trigonal CdP2O6N2H6 (P-3, No. 147), (0001)-oriented surface; r2SCAN+D4; ionization potential 7.40 eV